Calculated properties

r2SCAN gives Cu5Au6In (space group P2/m) an imaginary part of the dielectric constant due to interband transitions at 3 eV of 8.7 and an imaginary part of the dielectric constant due to interband transitions at 5 eV of 4.8.
r2SCAN predicts that Ba3CaMg8 (space group R3m) has an imaginary part of the dielectric constant due to interband transitions at 0.5 eV of 86, an imaginary part of the dielectric constant due to interband transitions at 0.75 eV of 62, an imaginary part of the dielectric constant due to interband transitions at 1 eV of 41, an imaginary part of the dielectric constant due to interband transitions at 1.25 eV of 22, an imaginary part of the dielectric constant due to interband transitions at 1.5 eV of 18 and an imaginary part of the dielectric constant due to interband transitions at 2 eV of 7.3.
r2SCAN gives orthorhombic AgAu6Sn (space group Amm2) an imaginary part of the dielectric constant due to interband transitions at 0.5 eV of 114, an imaginary part of the dielectric constant due to interband transitions at 0.75 eV of 50, an imaginary part of the dielectric constant due to interband transitions at 1 eV of 37, an imaginary part of the dielectric constant due to interband transitions at 1.25 eV of 27, an imaginary part of the dielectric constant due to interband transitions at 1.5 eV of 15 and an imaginary part of the dielectric constant due to interband transitions at 2 eV of 9.2.
r2SCAN gives AgGaSn (space group Cm) an imaginary part of the dielectric constant due to interband transitions at 0.5 eV of 126, an imaginary part of the dielectric constant due to interband transitions at 0.75 eV of 102, an imaginary part of the dielectric constant due to interband transitions at 1 eV of 66, an imaginary part of the dielectric constant due to interband transitions at 1.25 eV of 50, an imaginary part of the dielectric constant due to interband transitions at 1.5 eV of 40 and an imaginary part of the dielectric constant due to interband transitions at 2 eV of 25.